{"compound": "gaseous LuI", "system": "name: lutetium monoiodide", "method": "ωB97X-D3(BJ)", "r(Lu-I) [angstrom]": 2.698}